DFT results

With r2SCAN, we obtain for Y2NiZn (space group P4/mmm) a cell volume per atom of 21 Å³ per atom.